DFT results

r2SCAN on HSE06 geometries gives a S substitutional on N (SN) in wurtzite aluminium nitride (charge 0, spin 1/2, about Cs symmetry, nucleus: Al with 4 N at 1.86 to 1.90 Å, 4.99 Å from the atom with the most spin, mean of 2 alike) (remark: the isotropic part lacks core polarization) an a_iso(²⁷Al) of 40.8 MHz and a b(²⁷Al) = (A_∥ − A_iso)/2 of 1.49 MHz. PBEsol on HSE06 geometries predicts that a Hg substitutional on Al (HgAl) in alpha-aluminum(III) oxide (charge +2, spin 1/2, about C1 symmetry, nucleus: Al with 6 O at 1.84 to 1.99 Å, 1.87 Å from the atom with the most spin) (remark: the isotropic part lacks core polarization) has an a_iso(²⁷Al) of -7.61 MHz and a b(²⁷Al) = (A_∥ − A_iso)/2 of 0.85 MHz.